Calculated properties

HSE06 predicts that the (0 0 1) inverse trirutile WV2O6 surface (17.2 Å film) (remark: doubtful: the cells may differ in a second way, such as a distortion that only some of them made, so their differences needn't come from the stated change) has an ionization energy of 4.01 eV.

PBEsol gives the (110) surface of YSO (Cmce) (5.1 Å film) an ionization energy of 4.73 eV.

HISS gives the (1 1 0) Pb3Sn2SeTe4 surface (I4/mmm) (12.6 Å film) an ionization energy of 4.51 eV.

vdW-DF3-opt2 predicts that a 2D sheet of Pt3TeSe5 (remark: doubtful) has an ionization energy of 5.84 eV.

HSE06+D3(BJ) predicts that a sheet of ScBi4SbTe9 (Cm) (1 layer) (remark: doubtful) has an ionization energy of 5.73 eV.

HSE06 gives the (11-20) TlCrVI6 surface (P312) (3.5 Å film) (remark: doubtful: a label or description may not fit the structure that was computed) an ionization energy of 6.47 eV.

vdW-DF predicts that the (11-20) Sr2ScBiO6 surface (R-3) (5.8 Å film) has an ionization energy of 5.23 eV.

HSE06 predicts that the (001) surface of BiTeS (C2/m) (11.3 Å film) has an ionization energy of 4.68 eV.

revTPSS predicts that the (1 0 0) PbSnO3 surface (C2/m) (18.8 Å film) has an ionization energy of 6.38 eV.

HSE06 gives the (1 0 0) Rb2GeClBr3 surface (Immm) (12.9 Å film) an ionization energy of 5.16 eV.

r²SCAN predicts that the neutral In vacancy in a sheet of InNbO3 (30-atom cell) (remark: doubtful) has an ionization energy of 5.86 eV.

PBEsol predicts that the (11-20) surface of CsPdO6I (P312) (10.3 Å film) has an ionization energy of 5.87 eV.

r²SCAN predicts that a slab model of the (110) surface of HoPO4 (about 10 Å thick, with S for the outermost O) has an ionization energy of 6.25 eV.

HSE06 gives the (1 0 0) AgZn2AlSe4 surface (I-42m) (14.4 Å film) an ionization energy of 6.36 eV.

PBEsol gives the (1 1 0) Rb2PdCl3I surface (Amm2) (4.1 Å film) an ionization energy of 5.55 eV.

r²SCAN gives a 2D sheet of WMoSeTe3 (remark: doubtful) an ionization energy of 5.19 eV.

EV93 gives the (1 1 0) Bi2Ge2O7 surface (C2/m) (11.3 Å film) an ionization energy of 5.65 eV.

r²SCAN gives the (1 0 0) InGa4As2Sb3 surface (I-4m2) (8.5 Å film) an ionization energy of 4.69 eV.

LDA gives the (11-20) RbCoBiCl6 surface (P312) (6.7 Å film) an ionization energy of 5.88 eV.

HSE06 predicts that the (1 0 0) CaSn2Te3 surface (Immm) (11.2 Å film) has an ionization energy of 4.31 eV.

PBEsol gives the (100) surface of RbMgMnCl6 (C2) (9.8 Å film) an ionization energy of 6.50 eV.

PBEsol predicts that the (1 0 0) In3P2As surface (C2) (18.9 Å film) has an ionization energy of 5.02 eV.

AM05 gives the (100) surface of MgHg4Se5 (I-4m2) (4.3 Å film) an ionization energy of 5.38 eV.

r²SCAN+SOC gives the (010) surface of Rb2ZrCl4Br2 (C2/m) (14.5 Å film) an ionization energy of 7.18 eV.

PBEsol gives the (11-20) MgCd3STe3 surface (P3m1) (11.1 Å film) an ionization energy of 5.36 eV.

PBEsol gives the (010) surface of Rb2AgCl7 (C2/m) (13.7 Å film) an ionization energy of 6.86 eV.

TM predicts that the (0 0 1) wolframite-type GaNbO4 surface (12.4 Å film) has an ionization energy of 6.85 eV.

HSE06 gives the (1 0 0) Hg2ZnSTe2 surface (I-4m2) (6.5 Å film) an ionization energy of 5.46 eV.

r²SCAN gives the (10-10) surface of In6N3PAs2 (P31m) (11.5 Å film) an ionization energy of 4.84 eV.

HSE06 predicts that the (110) surface of CaBiO2I (Cmcm) (15.7 Å film) has an ionization energy of 6.01 eV.

PBEsol+D3(BJ) predicts that the (0 1 0) MgZn2SSe2 surface (Imm2) (10.0 Å film) has an ionization energy of 5.84 eV.

r²SCAN predicts that the (0 1 0) SrYAuSe3 surface (P21/m) (4.1 Å film) has an ionization energy of 5.34 eV.